Q: What does HSE06 ΔSCF on r2SCAN geometries give for gold in an interstitial position (Au_i) in 4H-SiC in P63mc (4H polytype, charge +1, on the Si site with 4 C at 1.89 to 1.90 Å, atom: Si with 4 C at 1.83 to 1.95 Å, 1 Au at 2.27 Å and 5 Si at 2.41 to 2.56 Å, part of the defect) (remark: such values missed their lab check; the frozen core may make Si's shifts 10 to 20% too large)?
A: The core-level Si 2p binding-energy shift (relative to the mean over Si's sites in the perfect crystal) is 1.86 eV.

Task: estimate the PBEsol ΔSCF on HSE06 geometries result for a Si atom (bonded to 4 O at 1.59 to 1.65 Å; 3.3 Å from the defect's centre; 2.0 Å into the amorphous SiO2 from the interface) at a Si dangling bond (backed by three C) (charge 0; spin moment 1 μB; 0.4 Å into the 4H-SiC from the interface) in a stack of heterostructure of SiO2 on 4H-SiC with (1-100) substrate orientation (remark: atoms' shifts narrowly missed their lab check; one small model of the interface; the mean of any spin-split line; the frozen core made Si's shifts 12% too large in test molecules; includes this model's interface dipole).
Answer: core-level Si 2p binding-energy shift (relative to the mean line inside the 4H-SiC without the defect) 1.83 eV

Q: What does PBEsol ΔSCF on HSE06 geometries give for a Si atom (bonded to 3 O at 1.63 to 1.73 Å; 1.4 Å from the defect's centre; 0.9 Å into the amorphous SiO2 from the SiO2/HfO2 interface nearest the channel's upper face) at an O vacancy (charge 0; 1.0 Å into the amorphous SiO2 from the SiO2/HfO2 interface nearest the channel's upper face) in a stack of HfO2 on SiO2/Si(110) (remark: atoms' shifts narrowly missed their lab check; one small model of the interface; the frozen core made Si's shifts 12% too large in test molecules; includes this model's interface dipole)?
A: The core-level Si 2p binding-energy shift (relative to the mean line inside the Si without the defect) is 2.18 eV, the initial-state part of the Si 2p shift (relative to the mean line inside the Si without the defect) is 0.82 eV and the final-state (screening) part of the Si 2p shift (relative to the mean line inside the Si without the defect) is 1.36 eV.

Task: estimate the PBEsol ΔSCF on HSE06 geometries result for a Si atom (bonded to 4 O at 1.58 to 1.68 Å; 0.7 Å into the amorphous SiO2 from the interface) in a stack of a-SiO2 on rutile SnO2(101) (remark: atoms' shifts narrowly missed their lab check; one small model of the interface; the frozen core made Si's shifts 12% too large in test molecules).
Answer: core-level Si 2p binding-energy shift (relative to the mean line inside the amorphous SiO2) -0.51 eV, initial-state part of the Si 2p shift (relative to the mean line inside the amorphous SiO2) -0.01 eV and final-state (screening) part of the Si 2p shift (relative to the mean line inside the amorphous SiO2) -0.50 eV